DFT results

Ge in Si(001) at −3% strain under Cl at Δμ = −0.35 eV by VASP (PBE) → surface formation energy 0.730 J m-2, clearing chemical potential -0.809 eV, phase-boundary distance 0.46 eV, segregation energy ΔE_seg -0.0422 eV